First-principles data

AgVF6 (P42/mcm) by r2SCAN meta-GGA -> energy separation between the two highest valence bands 0.07 eV
K3Zn2F7 (I4/mmm) by r2SCAN meta-GGA -> energy separation between the two highest valence bands 0.00 eV
K3Ho2ScTe6 (C2/m) by r2SCAN+rVV10 -> energy separation between the two highest valence bands 0.00 eV
trigonal YOF by r2SCAN meta-GGA -> energy separation between the two highest valence bands 0.36 eV
La3MgAlS7 (P63) by r2SCAN meta-GGA -> energy separation between the two highest valence bands 0.00 eV
Ca3Ce2TiAs6 (C2/m) by r2SCAN meta-GGA -> energy separation between the two highest valence bands 0.00 eV
GaGeS (R-3m) by r2SCAN+rVV10 -> energy separation between the two highest valence bands 0.00 eV
C4H5N3O4S (P21/c) by r2SCAN+rVV10 -> energy separation between the two highest valence bands 0.00 eV